First-principles data

With DFT-r2SCAN, we obtain for Sc<sub>2</sub>GaN<sub>3</sub> [#139] (-3.6% uniaxial strain along [001]) a V/N of 11 Å³ per atom.